First-principles data

Task: estimate the rev-vdW-DF2 result for CHC(O)O(ads) on Rh(111).
Answer: shortest bond from adsorbate C to surface Rh 2.04 Å, shortest bond from adsorbate O to surface Rh 2.00 Å, C-H bond length within the adsorbate 1.11 Å, C-C bond length within the adsorbate 1.51 Å and longest C-O bond length within the adsorbate 1.33 Å